Computed values

We ran r²SCAN on WNi9Zn2 (P4/mmm) and found that its bare plasma frequency ω$_{pl}$ is 2.46 eV, its r.m.s. Fermi speed is 2.36 ×10⁵ m/s, its ρ$_{0}$ × λ is 23.2 ×10⁻¹⁶ Ω m², its lowest Drude plasma frequency is 1.19 eV, its ω$_{p}$,max is 2.89 eV and its ρλ product along the best axis is 16.3 ×10⁻¹⁶ Ω m².